First-principles data

Task: estimate the PBEsol result for Na2CoGeO4 (Pmn21, orthorhombic) (↑↓↑↓ spin stacking of (001) planes).
Answer: maximum local spin moment 2.416 Bohr magnetons and energy relative to the ferromagnetically initialized state 1.83 meV per Co atom
In experiments on Na2CoGeO4 (phase not stated), the ordered moment is 3 μB (for Co, 1.2 K).

Task: estimate the r²SCAN result for Cs6NiCdO2 (P-6m2).
Answer: maximum local spin moment 1.022 Bohr magnetons

Task: estimate the PBE result for CsCrP2Se7 (C2) (-0.5% uniaxial strain along [100]).
Answer: maximum local spin moment 2.842 Bohr magnetons, strain energy per atom 0.109 meV per atom and uniaxial stress σ (positive in tension) -0.210 GPa

Q: What does PBE give for CrFe3O6 (R3, rhombohedral) (-2% (0001) biaxial strain)?
A: The maximum local spin moment is 3.408 Bohr magnetons, the strain energy per atom is 8.569 meV per atom and the average in-plane stress (σxx + σyy)/2 (tensile > 0) is -6.766 GPa.

Task: estimate the SCAN result for NaFeO2 (sodium ferrite) (C2/m, monoclinic) (+1% (100) biaxial strain).
Answer: maximum local spin moment 4.090 Bohr magnetons
Experimentally, unstrained NaFeO2 (β, Pna21) has an ordered moment of 4.2 μB (for Fe, 290 K).

Task: estimate the PBE result for Na3V4Au (Pmmn, orthorhombic).
Answer: maximum local spin moment 0.000 Bohr magnetons

Q: What does PBEsol give for FeNbO4 (iron(III) niobate) (Cmmm, orthorhombic) (remark: not the ground state)?
A: The maximum local spin moment is 3.888 Bohr magnetons.

Task: estimate the r²SCAN result for CoO (R3m) (-3% biaxial strain in the (0001) plane).
Answer: maximum local spin moment 2.321 Bohr magnetons
As measured, unstrained CoO (Fm-3m) has an ordered moment of 3.8 μB (for Co, bulk).

Task: estimate the PBEsol result for MnCoPtNi (Pmmm, orthorhombic).
Answer: maximum local spin moment 2.866 Bohr magnetons

Q: What does PBE+U give for Li2MoCo3O8 (Cc)?
A: The maximum local spin moment is 0.960 Bohr magnetons.

Task: estimate the HSE06 result for cubic AlV2O4 (starting from the Imma phase) (remark: not the ground state; doubtful: the cell's symmetry or starting geometry may have kept it from a lower structure).
Answer: maximum local spin moment 2.240 Bohr magnetons

Q: What does r2SCAN+rVV10 give for H4MnO2Br2 (C2/m, monoclinic) (+3% uniaxial deformation along [010]) (remark: not the ground state)?
A: The maximum local spin moment is 4.541 Bohr magnetons.